According to r²SCAN, MgZnO2 (Pmc2₁) with 3.12% Mo on the Mg site, 6.6×10²⁰ Mo atoms/cm³ (ordered alloy, periodic array of neutral dopants, at the undoped r2SCAN lattice, site symmetry 1) (remark: not checked against measurements; another form is close in energy, and other methods may prefer it) has a mean nearest-neighbor distance of Mo of 2.051 Å, a shortest nearest-neighbor distance of Mo of 1.993 Å, a longest nearest-neighbor distance of Mo of 2.093 Å, a displacement of Mo from the lattice site of 0.39 Å, a magnetic moment per dopant of 3 μB and a mean nearest-neighbor distance of the replaced atom in the undoped host of 1.964 Å.